Simulation summary

| Compound | Symmetry | System | Method | Remark | Result |
|---|---|---|---|---|---|
| HfSnS2Te2 | P3m1, trigonal | neutral Te on the Sn site (next to 6 Te), 36-atom supercell, referenced to the pure elements | OFR2 | doubtful: it includes the strain energy of another functional's geometry | energy of formation 0.7 eV |
| WCr | Pm-3m | (110) surface, 8.5 Å film | DFT (LDA) | doubtful: it includes the strain energy of another functional's geometry | surface energy per unit area 3.6 J/m² |
| TiMo3STe7 | Pm, monoclinic | Cl-for-Te substitution (site 1 of 7), substituted fraction x = 1/14 | r²SCAN+rVV10 | - | substitution energy -0.4 eV |
| Cr5Al8 | R3m, rhombohedral | Mn-for-Cr substitution (next to 3 Al and 9 Cr), substituted fraction x = 1/10 | DFT-PBEsol | - | lattice parameter a 12.71 Å; length of lattice vector c 7.683 Å; mean dopant–neighbour distance over the 12 closest atoms 2.472 Å; volumetric strain based on volume per atom -0.524 % |
| Pu2Zn3Ga | R-3m | - | DFT-HSE06 | - | mean density of states in a window of roughly ±0.4 eV centred on EF 0.687 states/eV per atom; spin polarization ratio near the Fermi energy 49.54 %; max. atomic spin moment ms 5.075 μB |
| PuIn (101) | P4/mmm, tetragonal | t_film = 10.5 Å | DFT-r2SCAN | - | net magnetization 2.9 μB per atom |
| KSnFBr2 | P2_1/m, monoclinic | nanosheet, 2 monolayers | r²SCAN+D3(BJ) | - | ionisation energy 6.1 eV |
| A15 Nb3Al | - | Y-for-Nb substitution, substituted fraction x = 1/24 | DFT-r2SCAN | - | substitution energy 1.1 eV |
| Fe3Si | Fm-3m | V substituting for Si, 1 in 8 | DFT-r2SCAN | doubtful | substitution energy 0.4 eV |
| Hf2Co6B (111) | Fm-3m, cubic | t_film = 8.6 Å | DFT-r2SCAN | - | vacuum work function 4.7 eV |
| Ba2Ir3O8 | C2/m, monoclinic | N-for-O substitution (site 2 of 3), substituted fraction x = 1/16 | DFT-r2SCAN | - | lattice parameter a 11.98 Å; lattice parameter b 6.406 Å; length of lattice vector c 5.457 Å; mean dopant–neighbour distance over the 2 closest atoms 1.885 Å; volumetric strain based on volume per atom -0.016 % |
| Ni3AuSn2Bi | P1 | - | DFT-HSE06 | - | cell volume per atom 18 Å³ per atom |